We ran DFT-PBEsol on the band of the symmetric N-H stretch of hydrogen-bonded NH2 bonded to Si (one mode per cell) at the reacting site before the step N-MoCl4* + NH3 → N-MoCl3(NH2)* + HCl (earlier: MoCl5 binds at N-H and loses Cl as HCl; one surface proton had also moved) on (0001) surface of β-Si₃N₄ bearing 6.0 NH₂ and 6.0 NH per square nanometer (1.5 nm² supercell) and found that its mean length of the stretching bonds is 1.028 Å.
We ran HSE06+rVV10 on r²SCAN+rVV10 geometries on a lone tungsten (W) atom on free-standing monolayer h-BN with a six-atom vacancy cluster forming one ring (adatom binding site, substrate supercell of 66 atoms) and found that its highest filled level relative to the vacuum (on the atom's side) is -5.40 eV and its lowest empty level relative to the vacuum (on the atom's side) is -3.49 eV.
We ran r²SCAN ΔSCF on r²SCAN+rVV10 geometries on a Cl atom (in C10H10ClHf; bonded to Hf; accepting 2 H bonds from O) of the adsorbed product of the step O-H* + HfCp2Cl2 → O-Hf(C5H5)2Cl* + HCl on α-cristobalite SiO2(101) with 4.9 single silanols per nm² (coverage 0.61 per nm²) (remark: not checked against measurements; the product may have lower forms) and found that its core-level Cl 2p3/2 binding-energy shift (relative to Cl bonded to Hf in gaseous HfCp2Cl2) is 0.62 eV, its initial-state part of the Cl 2p3/2 shift (relative to Cl bonded to Hf in gaseous HfCp2Cl2) is 1.19 eV and its final-state (screening) part of the Cl 2p3/2 shift (relative to Cl bonded to Hf in gaseous HfCp2Cl2) is -0.57 eV.
When the SiF(NH₂) + F⁺ + 2e⁻ channel in the electron ionization of gas-phase SiF₂(NH₂) is calculated with r²SCAN-D4//ωB97X-D3(BJ) (remark: not checked against measurements), the thermochemical threshold energy at 0 K is 22.32 eV.